r2SCAN meta-GGA run on amorphous-phase InGaZnO4, O atom (bonded to 2 In, 1 Ga and 1 Zn; 3.12 Å from the defect) at an O vacancy holding two H (charge +2; as one H on metal and a hydroxyl; the missing O was bonded to 1 Ga and 3 Zn; nearest metals Zn at 1.8 Å, Zn at 1.9 Å, Zn at 2.7 Å, Ga at 3.1 Å and In at 3.4 Å) (remark: not checked against measurements; a learned potential made the glass; without the cell's charged background, about 0.2 eV higher per unit of positive charge; with the core hole its sign may differ) finished: initial-state chemical shift of the O 1s binding energy from its mean in the defect-free film = -0.38 eV, ΔE_B(O 1s, initial state) with respect to the same site in the defect-free cell = -0.05 eV